K2Mg2(CO3)3 (R32)
functional: r²SCAN+rVV10
average volume per atom: 11.0 A^3/atom